Compound, Space group, System, Theory, Mean electron mass [m_e]
N, P42/mnm, at 2 GPa, r2SCAN+D3(BJ), 1.01
monoclinic C8H8N2O2, C2/c, at 3 GPa, r2SCAN+D3(BJ), 1.51
monoclinic Ga4TeSe3, Cm, "+2.4% uniaxial strain along [010], other dimensions held", rev-vdW-DF2, 0.08
rhombohedral Zn3Mg2SSe4, R3m, -, DFT-PBEsol, 0.13
tetragonal CsTl2NbTe4 (cesium thallium niobium telluride), I-42m, -, DFT-PBEsol, 0.82
monoclinic MgZn2Cl6 (magnesium zinc chloride), C2/m, -, rVV10, 0.40